First-principles data

Compound & Symmetry & Case & Method & Remark & Electron effective mass [mₑ] & experimental value \\
\hline
In2GaScN4 & I-4 & - & DFT (PBEsol) & - & 0.27 & - \\
BaSrCd4As4 & P-3m1 & at 1 GPa & DFT (PBE) & doubtful: the gap is so narrow that the bands may be inverted & 0.03 & - \\
ordered CsCdCl₁.₅Br₁.₅ & P-6m2, hexagonal & - & DFT (LDA) & - & 0.34 & - \\
Y₂Sc₄GaN₇ & R3m, rhombohedral & - & DFT (PBE) & doubtful: the gap is so narrow that the bands may be inverted & 0.27 & - \\
ordered Sn₀.₂Si₀.₈C & P3m1, trigonal & - & rev-vdW-DF2 & - & 0.39 & - \\
Ba2ZrTiO6 & P4/mmm & - & DFT (PBE) & doubtful & 0.69 & - \\
KHAs₂O₆ & P2₁/c, monoclinic & (100) plane strained biaxially by +3.6% & DFT (PBE) & - & 0.55 & - \\
ordered Sn₀.₅Si₀.₅O₂ & Pc, monoclinic & ε_[010] = +3%, uniaxial & DFT (PBEsol) & - & 0.59 & - \\
ordered MgSn₀.₅Si₀.₅O₃ & R3, rhombohedral & ε_[0001] = -1.5%, uniaxial & DFT (LDA) & - & 0.39 & - \\
WSeS & P-6m2, hexagonal & - & PBE+D3(BJ) & - & 0.56 & - \\
ordered Sn₀.₂₅Ge₀.₂₅Si₀.₅O₂ & C2, monoclinic & - & DFT (LDA) & - & 0.59 & - \\
Ga₂AlPAs₂ & I-4m2, tetragonal & (100) plane strained biaxially by -3.6% & DFT (PBEsol) & - & 0.34 & - \\
14H-SiC & - & (0001) plane strained biaxially by -3.6% & WC & - & 0.51 & unstrained SiC (α, wurtzite, P63mc): electron mass 0.6 m_e \\
Na₆SbAsO₈ & P23, cubic & - & DFT (r2SCAN) & - & 0.46 & - \\
ScAl₂BP₄ & P3m1, trigonal & - & DFT (PBEsol) & doubtful & 0.97 & - \\
ordered Sc₀.₅Al₀.₂₅Ga₀.₂₅N & Pmmm, orthorhombic & - & WC & - & 0.27 & - \\